Calculations on a Cu_{Ir} center (site 2 of 2) in VIr3 in #139 (on 1 of 24 sublattice sites) with PET-MAD-S 1.6 (machine-learned potential) yield a substitution energy of 0.62 eV.

With vdW-DF2, we obtain for a Sn_{P} center in antimony(III) phosphate in #11 (on 1 of 4 sublattice sites) (remark: doubtful: it includes the strain energy of another functional's geometry) a substitution energy of 4.76 eV.

With vdW-DF, we obtain for a Cl_{S} center in cadmium thioaluminate in #141 (on 1 of 16 sublattice sites) (remark: doubtful: it includes the strain energy of another functional's geometry) a substitution energy of 1.05 eV.

With DFT-LDA, we obtain for an Al_{Si} center (site 2 of 2) in ordered Si0.75Ge0.25O2 in #65 (on 1 of 6 sublattice sites) (remark: doubtful: it includes the strain energy of another functional's geometry) a substitution energy of 1.07 eV.

With PET-OMat-S+D3(BJ) (machine-learned potential), we obtain for a Mg_{Sc} center (site 3 of 3) in ordered Sc0.5Al0.5N in #8 (on 1 of 6 sublattice sites) a substitution energy of 3.17 eV.

Calculations on a Sb_{Ge} center (next to 1 Si and 3 Sn) in Sn2SiGe3 in #156 (on 1 of 12 sublattice sites) with GGA-PBEsol yield a substitution energy of 0.58 eV.

With AM05, we obtain for a C_{N} center (site 8 of 8) in ordered Si2.5Ge0.5N4 in #9 (on 1 of 16 sublattice sites) (remark: doubtful: it includes the strain energy of another functional's geometry) a substitution energy of 4.04 eV.

With MACE-MPA-0 (machine-learned potential), we obtain for a Ru_{Mo} center in VMoN2 in #187 (on 1 of 8 sublattice sites) a substitution energy of 1.56 eV.

Calculations on a Pb_{In} center (site 1 of 2) in InGa2N3 in #8 (on 1 of 4 sublattice sites) with PET-OMat-S (machine-learned potential) yield a substitution energy of 2.12 eV.

Calculations on a Pb_{Al} center (next to 1 As and 3 P) in Al3P2As in #44 (on 1 of 15 sublattice sites) with DFT-LDA yield a substitution energy of 2.37 eV.

With PET-MAD-S 1.6 (machine-learned potential), we obtain for a Sn_{Sb} center (next to 2 Al and 2 Ga) in GaAl2Sb3 in #44 (on 1 of 15 sublattice sites) a substitution energy of 1.03 eV.

With r²SCAN, we obtain for a vanadium substitutional on Hf in HfZrTiN3 in #156 (on 1 of 4 sublattice sites) (remark: doubtful: it includes the strain energy of another functional's geometry) a substitution energy of 1.22 eV.

Calculations on an I_{S} center in HfSTe in #156 (on 1 of 9 sublattice sites) with r2SCAN+D3(BJ) yield a substitution energy of 1.34 eV.

Calculations on an As_{Si} center (10-fold site) in CoNiSi4 in #166 (on 1 of 16 sublattice sites) with GGA-PBEsol yield a substitution energy of 1.03 eV.

With MACE-MPA-0 (machine-learned potential), we obtain for a N_{O} center (3-fold site) in LaSc2RuO6 in #146 (on 1 of 24 sublattice sites) a substitution energy of 3.35 eV.

Calculations on an Au_{Pt} center in MnFePtNi5 in #71 (on 1 of 4 sublattice sites) with GGA-PBEsol yield a substitution energy of 0.91 eV.

Calculations on a Hg_{K} center in perovskite potassium magnesium trifluoride in #221 (on 1 of 7 sublattice sites) with DFT-LDA (remark: doubtful: it includes the strain energy of another functional's geometry) yield a substitution energy of 5.00 eV.

With GGA-PBEsol, we obtain for a Sb_{Se} center in CdHgSeTe in #160 (on 1 of 7 sublattice sites) a substitution energy of 1.24 eV.

Calculations on a Pb_{Cu} center in copper aluminum telluride in #166 (on 1 of 7 sublattice sites) with PBE+D3(BJ) (remark: doubtful: it includes the strain energy of another functional's geometry) yield a substitution energy of -0.10 eV.

Calculations on a C_{N} center in δ-hafnium mononitride (on 1 of 16 sublattice sites) with GGA-PBEsol yield a substitution energy of 1.40 eV.

With SevenNet-l3i5 (machine-learned potential), we obtain for a Ba_{Na} center in NaLiAl2O4 in #12 (on 1 of 4 sublattice sites) a substitution energy of 3.63 eV.

Calculations on a N_{O} center (site 3 of 6) in Pb3ZrTi2O9 in #8 (on 1 of 18 sublattice sites) with DFT-LDA yield a substitution energy of 5.24 eV.

With DFT-LDA, we obtain for Mo substituting for Cr in TiCrC2 in R-3m (1 in 7) a substitution energy of -0.04 eV.

With GGA-PBEsol, we obtain for a Nb_{Ti} center in ordered Hf0.75Ti0.25N in #221 (on 1 of 4 sublattice sites) a substitution energy of 1.29 eV.

Calculations on C substituting for N (site 3 of 8) in Ge3Si3N8 in Pm (1 in 16) with SevenNet-0+D3(BJ) (machine-learned potential) yield a substitution energy of 3.31 eV.

Calculations on In substituting for Sn in SnWTe4 in P-6m2 (1 in 4) with MACE-MPA-0 (machine-learned potential) (remark: doubtful: it includes the strain energy of another functional's geometry) yield a substitution energy of -0.09 eV.

With GGA-PBEsol, we obtain for an As_{Ge} center in GeSi4C in #156 (on 1 of 4 sublattice sites) a substitution energy of 0.22 eV.

Calculations on a Sb_{Nb} center in NbSnS2Se2 in #156 (on 1 of 4 sublattice sites) with MACE-MPA-0 (machine-learned potential) (remark: doubtful: it includes the strain energy of another functional's geometry) yield a substitution energy of 2.03 eV.

Calculations on a Cu_{Al} center in Al3Ir in #194 (on 1 of 36 sublattice sites) with r²SCAN yield a substitution energy of -0.30 eV.

With MACE-MPA-0+D3(BJ) (machine-learned potential), we obtain for a Bi_{Mo} center in ordered W0.5Mo0.5Se2 in #2 (on 1 of 4 sublattice sites) a substitution energy of 4.27 eV.

Calculations on a Bi_{Sn} center in MgCu2Sn in #194 (on 1 of 6 sublattice sites) with GGA-PBEsol (remark: doubtful: it includes the strain energy of another functional's geometry) yield a substitution energy of 0.89 eV.

Calculations on a P_{Si} center (site 3 of 4) in ordered Sn0.2Ge0.4Si0.4 in #8 (on 1 of 12 sublattice sites) with PW91 (remark: doubtful: it includes the strain energy of another functional's geometry) yield a substitution energy of 0.21 eV.